PET-OMat-S (machine-learned potential) predicts that InAl3P2Bi2 [Amm2] has a volume per atom of 27.9 A^3/atom. r²SCAN predicts that TaZnAl2 [I-4m2] has a formation energy of -0.22 eV atom⁻¹. HSE06 gives VRu2Si [Fm-3m] (at 7.5 GPa) (remark: not the ground state) a lowest ω_opt(Γ) (< 0 if imaginary) of 255.3 1/cm. HISS gives TaNiP [P-6m2] a calculated electronic band gap of 0.00 eV. LDA predicts that Sr3Sc2Cu2O5Se2 [I4/mmm] has an electron band mass of 0.27 m0. HSEsol gives AlNb4 [C2/m] a volume per atom of 17.1 A^3/atom. LDA gives In3GaP3As [Pm] (-2.25% biaxial strain in the (001) plane, other dimensions held) a strain-induced change in total energy of 13.92 meV/atom and a mean in-plane normal stress in the tension-positive convention of -4.199 GPa. r²SCAN predicts that Ti3O4 [I4/mmm] has a volume per atom of 9.9 A^3/atom. LDA gives Li2CdSiTe4 [I-42m] (remark: without LO-TO splitting) a highest phonon wavenumber at q = 0 (without LO–TO splitting) of 391 1/cm. r²SCAN predicts that MgCdS2 [I-42d] has a bulk modulus B0 of 61 GPa. MACE-MPA-0 (machine-learned potential) gives ScGa2AlN4 [I-4] a formation energy of -0.98 eV atom⁻¹. PET-MAD-S 1.6 (machine-learned potential) gives AlPbP [P3m1] a Voigt–Reuss–Hill shear modulus of 15.69 GPa, a Hill-averaged Young's modulus of 43.08 GPa, an elastic modulus C11 of 99.22 GPa, an elastic modulus C12 of 38.71 GPa, an elastic modulus C13 of 31.44 GPa and an elastic modulus C33 of 105.6 GPa. vdW-DF-cx predicts that Sc4IrZn3 [P4/mmm] (remark: doubtful: it includes the strain energy of another functional's geometry) has a formation energy of -0.58 eV atom⁻¹. HSE06 predicts that Mg2Au4Se5S3 [P1] has a mean interatomic distance between sulfur and its 2 nearest neighbouring atoms of 2.372 angstrom. PET-OMAD-S (machine-learned potential) predicts that KRhS2 [P-3m1] has a formation energy of -0.82 eV atom⁻¹. PBEsol gives Si2Se3O [C2] an ε(0) of 8.0. PBEsol predicts that InGa2AlAs4 [R3m] (on the lattice of InGa2AlP4) (remark: without LO-TO splitting) has a highest phonon wavenumber at q = 0 (without LO–TO splitting) of 413 1/cm. r2SCAN+D3(BJ) predicts that Mg2Ga2O5 [R3m] has an electron band mass of 0.29 m0. PBEsol predicts that CdBi3N [Pm-3m] has a ρ of 10.47 g cm⁻³, a mean nearest-neighbor separation of 2.667 angstrom, an a of 4.925 angstrom and an average distance from the Bi site to its 2 nearest neighbors of 2.463 angstrom. B1WC predicts that PbZn2HgSe2Te2 [Cm] has a calculated electronic band gap of 1.67 eV. PBEsol gives CaMgHf2O6 [Imm2] (remark: without LO-TO splitting) a highest phonon wavenumber at q = 0 (without LO–TO splitting) of 795 1/cm. PBEsol predicts that Ca3AgMg2 [P4/mmm] has an elastic modulus C33 of 33.05 GPa, an elastic modulus C44 of 23.39 GPa, a direction-averaged ωp of 5.093 eV, an in-plane Drude plasma frequency of 5.125 eV, a Drude plasma energy ħω_p along the c axis of 5.029 eV and a direction-averaged ρλ of 11.98 10⁻¹⁶ Ω m². AM05 gives rock-salt ZnO [Fm-3m] (-0.75% biaxial strain in the (110) plane) a calculated electronic band gap of 0.93 eV. As measured, unstrained ZnO (P63mc) has a band gap of 3.34 eV. PET-OMat-S (machine-learned potential) predicts that B2NP [R3m] has a Voigt–Reuss–Hill shear modulus of 172.8 GPa, a Hill-averaged Young's modulus of 409.0 GPa, an elastic modulus C11 of 405.0 GPa, an elastic modulus C12 of 107.4 GPa, an elastic modulus C13 of 84.10 GPa and an elastic modulus C33 of 595.9 GPa.